First-principles data

compound, space group, case, theory, result
Zr₃Ir₂AgAl₃, "P6̄2m, hexagonal", -, LDA, density of states within about 0.2 eV of the Fermi level 0.303 states/eV per atom
TaNbGe, "Fmmm, orthorhombic", -1% axial strain in the [001] direction, r2SCAN+D3(BJ)+SOC, "density of states within about 0.2 eV of the Fermi level 0.543 states/eV per atom; energy relative to the unstrained cell 1.432 meV/atom; uniaxial stress, positive in tension -2.877 GPa"
Y₂Rh₃Cu, "R3̄m, rhombohedral", -, HSE06, density of states within about 0.2 eV of the Fermi level 0.588 states/eV per atom
HgScAu₂Si₂, "P6̄m2, hexagonal", (0001) plane strained biaxially by +4.5%, WC, density of states within about 0.2 eV of the Fermi level 0.307 states/eV per atom
Hf₃Sb, "Pm3̄n, cubic", -, HSE06, density of states within about 0.2 eV of the Fermi level 0.956 states/eV per atom
ScGeSe₃, "Cmc2₁, orthorhombic", (010) plane strained biaxially by +1%, rVV10, "density of states within about 0.2 eV of the Fermi level 0.340 states/eV per atom; energy relative to the unstrained cell 1.511 meV/atom; mean in-plane stress, positive in tension 0.960 GPa"
ScTiCu₄ZnAl, "P4/mmm, tetragonal", -, AM05, density of states within about 0.2 eV of the Fermi level 0.368 states/eV per atom
face-centered tetragonal In, -, -1% axial strain in the [001] direction, HISS, density of states within about 0.2 eV of the Fermi level 0.369 states/eV per atom; mean Fermi velocity 17.91 10⁵ m/s